According to r2SCAN+rVV10, a surface Ru atom (bonded to 9 Ru, and to C of the adsorbate; level with the adsorbate-free surface's top heavy atom) beside intact adsorbed HCHO on pristine Ru(0001) (surface concentration Γ = 0.99 nm⁻²) has a Ru-Ru bond length (min) of 2.61 angstrom, a length of the longest ruthenium–ruthenium bond of 2.75 angstrom and a ruthenium–carbon bond distance to the adsorbate of 2.12 angstrom.